Simulation summary

DFT (r2SCAN) run on SrMgGaAl2 in Imm2 finished: absorption cross section per unit volume of a small sphere in water from 400 to 700 nm = 12 μm²/μm³, absorption cross section per unit volume of a small sphere in water from 700 to 1350 nm = 5.2 μm²/μm³
DFT (r2SCAN) run on TiCoAl in P6_3/mmc finished: absorption cross section per unit volume of a small sphere in water from 400 to 700 nm = 10 μm²/μm³, absorption cross section per unit volume of a small sphere in water from 700 to 1350 nm = 3.3 μm²/μm³
DFT (r2SCAN) run on Ta2Rh9Cu in P4/mmm finished: absorption cross section per unit volume of a small sphere in water from 400 to 700 nm = 9.1 μm²/μm³, absorption cross section per unit volume of a small sphere in water from 700 to 1350 nm = 3.0 μm²/μm³
DFT (r2SCAN) run on Mg5Rh6Bi in Cmmm finished: absorption cross section per unit volume of a small sphere in water from 400 to 700 nm = 20 μm²/μm³, absorption cross section per unit volume of a small sphere in water from 700 to 1350 nm = 6.4 μm²/μm³
r2SCAN+rVV10 run on Y8P3Te4Se in R-3m finished: absorption cross section per unit volume of a small sphere in water from 400 to 700 nm = 14 μm²/μm³, absorption cross section per unit volume of a small sphere in water from 700 to 1350 nm = 14 μm²/μm³
DFT (r2SCAN) run on V6MoAl in Pm-3 finished: absorption cross section per unit volume of a small sphere in water from 400 to 700 nm = 11 μm²/μm³, absorption cross section per unit volume of a small sphere in water from 700 to 1350 nm = 2.9 μm²/μm³
r2SCAN+rVV10 run on V2S in P4/nmm finished: absorption cross section per unit volume of a small sphere in water from 400 to 700 nm = 13 μm²/μm³, absorption cross section per unit volume of a small sphere in water from 700 to 1350 nm = 5.2 μm²/μm³
DFT (r2SCAN) run on Y2Pd6Si in R-3m finished: absorption cross section per unit volume of a small sphere in water from 400 to 700 nm = 16 μm²/μm³, absorption cross section per unit volume of a small sphere in water from 700 to 1350 nm = 6.2 μm²/μm³
DFT (r2SCAN) run on B2 TmIn finished: absorption cross section per unit volume of a small sphere in water from 400 to 700 nm = 13 μm²/μm³, absorption cross section per unit volume of a small sphere in water from 700 to 1350 nm = 3.6 μm²/μm³
DFT (r2SCAN) run on Y2Pt5Cu2Ga in P4/mbm finished: absorption cross section per unit volume of a small sphere in water from 400 to 700 nm = 16 μm²/μm³, absorption cross section per unit volume of a small sphere in water from 700 to 1350 nm = 4.0 μm²/μm³
DFT (r2SCAN) run on TiPd3Pt4 in I4/mmm finished: absorption cross section per unit volume of a small sphere in water from 400 to 700 nm = 11 μm²/μm³, absorption cross section per unit volume of a small sphere in water from 700 to 1350 nm = 2.4 μm²/μm³
DFT (r2SCAN) run on Sc2PdCuGa4 in Amm2 finished: absorption cross section per unit volume of a small sphere in water from 400 to 700 nm = 14 μm²/μm³, absorption cross section per unit volume of a small sphere in water from 700 to 1350 nm = 4.4 μm²/μm³